Computed values

With r²SCAN, we obtain for K2CeCdO4 (P2/m) a 4d orbital population per Cd atom (occupied states) of 10, a Cd 4d-band center vs. VBM (occupied states) of -6.41 eV, a 2p orbital population per O atom (occupied states) of 5.0 and an O 2p-band center vs. VBM (occupied states) of -1.39 eV. With r²SCAN, we obtain for orthorhombic Ba$_2$Ga$_5$Ge (Cmcm) a 5p orbital population per Ba atom (occupied states) of 5.9, a normalized first moment of the occupied Ba 5p projected density of states about E$_F$ of -13.62 eV, a 4s orbital population per Ga atom (occupied states) of 1.2, a normalized first moment of the occupied Ga 4s projected density of states about E$_F$ of -6.39 eV, a 4p orbital population per Ga atom (occupied states) of 2.3 and a normalized first moment of the occupied Ga 4p projected density of states about E$_F$ of -3.05 eV. Calculations on monoclinic C$_{13}$H$_{15}$BrO$_3$ (P2$_1$) with r2SCAN+rVV10 yield a 4p orbital population per Br atom (occupied states) of 5.0 and a Br 4p-band center vs. VBM (occupied states) of -2.91 eV. With r²SCAN, we obtain for orthorhombic Co$_2$InLa$_2$ (Pbam) a 5d orbital population per La atom (occupied states) of 2.3, a normalized first moment of the occupied La 5d projected density of states about E$_F$ of -1.94 eV, a 4f orbital population per La atom (occupied states) of 0.2, a normalized first moment of the occupied La 4f projected density of states about E$_F$ of -1.26 eV, a 3d orbital population per Co atom (occupied states) of 7.8 and a normalized first moment of the occupied Co 3d projected density of states about E$_F$ of -2.08 eV. With r²SCAN, we obtain for monoclinic Fe$_3$Sn$_5$Y$_2$ (C2/m) a 4d orbital population per Y atom (occupied states) of 2.2, a normalized first moment of the occupied Y 4d projected density of states about E$_F$ of -2.44 eV, a 3d orbital population per Fe atom (occupied states) of 6.9, a normalized first moment of the occupied Fe 3d projected density of states about E$_F$ of -2.47 eV, a 5s orbital population per Sn atom (occupied states) of 1.4 and a normalized first moment of the occupied Sn 5s projected density of states about E$_F$ of -7.89 eV. Calculations on trigonal NpRh$_3$Zn$_2$ (P-3m1) with r²SCAN yield a 3d orbital population per Zn atom (occupied states) of 10 and a normalized first moment of the occupied Zn 3d projected density of states about E$_F$ of -7.26 eV. Calculations on trigonal CaCrO$_8$P$_2$ (P-3) with r2SCAN+U yield a 3d orbital population per Cr atom (occupied states) of 3.9, a Cr 3d-band center vs. VBM (occupied states) of -3.26 eV, a 3p orbital population per P atom (occupied states) of 1.0, a P 3p-band center vs. VBM (occupied states) of -5.26 eV, a 2p orbital population per O atom (occupied states) of 5.0 and an O 2p-band center vs. VBM (occupied states) of -3.05 eV. Calculations on Y2CoNi (Amm2) with r²SCAN yield a 4d orbital population per Y atom (occupied states) of 2.1, a normalized first moment of the occupied Y 4d projected density of states about E$_F$ of -1.90 eV, a 3d orbital population per Co atom (occupied states) of 7.8, a normalized first moment of the occupied Co 3d projected density of states about E$_F$ of -2.20 eV, a 3d orbital population per Ni atom (occupied states) of 8.9 and a normalized first moment of the occupied Ni 3d projected density of states about E$_F$ of -2.01 eV. With r²SCAN, we obtain for tetragonal CuIn$_3$Sc$_4$ (P4/mmm) a 5p orbital population per In atom (occupied states) of 2.5 and a normalized first moment of the occupied In 5p projected density of states about E$_F$ of -2.57 eV. Calculations on triclinic C$_{10}$H$_{18}$N$_2$O$_2$ (P-1) with r2SCAN+rVV10 yield a 2p orbital population per N atom (occupied states) of 3.2 and a N 2p-band center vs. VBM (occupied states) of -3.81 eV. With r²SCAN, we obtain for tetragonal Ge$_4$La$_2$NiPt$_3$ (P-4m2) a 5d orbital population per Pt atom (occupied states) of 8.9, a normalized first moment of the occupied Pt 5d projected density of states about E$_F$ of -4.02 eV, a 4s orbital population per Ge atom (occupied states) of 1.4, a normalized first moment of the occupied Ge 4s projected density of states about E$_F$ of -9.11 eV, a 4p orbital population per Ge atom (occupied states) of 2.8 and a normalized first moment of the occupied Ge 4p projected density of states about E$_F$ of -3.62 eV. With r2SCAN+U, we obtain for NASICON-type MnO$_{24}$P$_6$Ti$_4$ a 3d orbital population per Mn atom (occupied states) of 5.1, a Mn 3d-band center vs. VBM (occupied states) of -1.96 eV, a 3d orbital population per Ti atom (occupied states) of 1.9, a Ti 3d-band center vs. VBM (occupied states) of -4.15 eV, a 3p orbital population per P atom (occupied states) of 1.0 and a P 3p-band center vs. VBM (occupied states) of -5.43 eV.